DFT results

Sc2Te5S in Cm / r2SCAN+D3(BJ) / cell volume per atom: 26.8 Å³ per atom